Calculated properties

1. tetragonal YNi₂IrB in P4/mmm, #123: r²SCAN iridium electric field gradient (Vzz) -26.2 ×10²¹ V/m², asymmetry parameter η of the Ir EFG tensor 0.00, absolute value of eQV_zz/h at the iridium nucleus 516 MHz, highest Ir NQR frequency 258 MHz
2. monoclinic Rh₂IrZn in Cm, #8: r²SCAN iridium electric field gradient (Vzz) -6.27 ×10²¹ V/m², asymmetry parameter η of the Ir EFG tensor 0.52, absolute value of eQV_zz/h at the iridium nucleus 124 MHz, highest Ir NQR frequency 64.6 MHz
3. tetragonal MgRhAu₂ in P4/mmm, #123: r²SCAN gold electric field gradient (Vzz) 15.2 ×10²¹ V/m², asymmetry parameter η of the Au EFG tensor 0.36, absolute value of eQV_zz/h at the gold nucleus 202 MHz, highest Au NQR frequency 103 MHz
4. tetragonal Gd₂IrAl₄Ge₂ in I4/mmm, #139: r²SCAN iridium electric field gradient (Vzz) 11.7 ×10²¹ V/m², asymmetry parameter η of the Ir EFG tensor 0.02
5. HgVTeO6 in C2/c: r²SCAN mercury electric field gradient (Vzz) -50.2 ×10²¹ V/m², asymmetry parameter η of the Hg EFG tensor 0.41, absolute value of eQV_zz/h at the mercury nucleus 470 MHz, highest Hg NQR frequency 241 MHz
6. monoclinic KAu(SeO₄)₂ in C2/m, #12: r²SCAN gold electric field gradient (Vzz) -5.31 ×10²¹ V/m², asymmetry parameter η of the Au EFG tensor 0.42
7. tetragonal Sr₂Pd₃AuGe₄ in P-4m2, #115: r²SCAN gold electric field gradient (Vzz) 7.27 ×10²¹ V/m², asymmetry parameter η of the Au EFG tensor 0.00
8. tetragonal TaCrPt₂ in P4/mmm, #123: r²SCAN tantalum electric field gradient (Vzz) -1.29 ×10²¹ V/m², absolute value of eQV_zz/h at the tantalum nucleus 98.7 MHz, highest Ta NQR frequency 21.1 MHz
9. orthorhombic HfCu₅Au₆ in Immm, #71: r²SCAN hafnium electric field gradient (Vzz) 3.08 ×10²¹ V/m², asymmetry parameter η of the Hf EFG tensor 0.98, absolute value of eQV_zz/h at the hafnium nucleus 251 MHz, highest Hf NQR frequency 48.2 MHz
10. orthorhombic NiPt in Pmmn, #59: r²SCAN nickel electric field gradient (Vzz) 0.50 ×10²¹ V/m², asymmetry parameter η of the Ni EFG tensor 0.37, absolute value of eQV_zz/h at the nickel nucleus 1.95 MHz, highest Ni NQR frequency 0.995 MHz, platinum electric field gradient (Vzz) -4.38 ×10²¹ V/m², asymmetry parameter η of the Pt EFG tensor 0.21
11. monoclinic La₄Y₅Sc₂ in C2/m, #12: r²SCAN scandium electric field gradient (Vzz) 0.99 ×10²¹ V/m², asymmetry parameter η of the Sc EFG tensor 0.06, absolute value of eQV_zz/h at the scandium nucleus 5.25 MHz, highest Sc NQR frequency 1.13 MHz
12. monoclinic AgAuCl₄ in C2/c, #15: r2SCAN+rVV10 gold electric field gradient (Vzz) -1.80 ×10²¹ V/m², asymmetry parameter η of the Au EFG tensor 0.67, absolute value of eQV_zz/h at the gold nucleus 23.8 MHz, highest Au NQR frequency 12.8 MHz